Simulation summary

Q: What does HSE06+D3 give for triclinic C8H9NSe (P-1)?
A: The volume is 10.7 Å³ per atom.

Task: estimate the LDA result for cubic Br6Cs3Sc (Fm-3m).
Answer: volume 39.7 Å³ per atom

Q: What does r2SCAN give for hexagonal silicon dioxide (P6_322) (-2.4% uniaxial deformation along [11-20], cell otherwise fixed)?
A: The onset of strong absorption (10 per μm) is 8.484 eV, the reflectance at 589 nm is 3.467 %, the refractive index at 589 nm is 1.458, the extinction coefficient at 589 nm is 0.000, the refractive index at 193 nm is 1.570 and the extinction coefficient at 193 nm is 0.000.
When unstrained SiO2 (phase not stated) is measured, the refractive index is 1.55 (average index).

Task: estimate the MACE-MPA-0 (machine-learned potential) result for trigonal IrLaO6Sb (P312) (-4.5% equibiaxial strain in (0001), other strain components zero).
Answer: energy relative to the unstrained cell 62.93 meV/atom and mean in-plane stress, positive in tension -17.45 GPa